Simulation summary

1. Ca2Bi2Te3SeBr2 (Cm, #8): r2SCAN meta-GGA average volume per atom 35.5 Å3/atom
2. CoIrPd6Zn8 (I4/mmm): optB88-vdW electronic density of states near the Fermi level (within about 0.4 eV) 0.384 states/eV per atom
3. NbV6Mo2 (C2/m), (100) surface, 9.1 Å film: r2SCAN+D3(BJ)-ATM+SOC surface energy 3.21 J/m2
4. Y5SbBi4 (Immm, #71), neutral V_{Bi} (site 2 of 2), supercell of 30 atoms: r2SCAN+SOC electronic density of states near the Fermi level (within about 0.4 eV) 0.242 states/eV per atom
5. Yb2Ni4AsP3 (Amm2, #38): r2SCAN meta-GGA bulk modulus B0 131 GPa
6. MgYAu4Al2 (R-3m), neutral Au vacancy (14-fold site), 32-atom cell, from the pure elements: SCAN+rVV10 (remark: doubtful: it includes the strain energy of another functional's geometry) formation enthalpy 1.11 eV
7. RuIrCuAl (P4mm), (110) surface, 4.0 Å film: r2SCAN+D3(BJ) work function 4.91 eV
8. Ho2CF2, (11-20) film, about 7 Å thick: DFT (PBEsol) conduction band minimum below the vacuum level 2.69 eV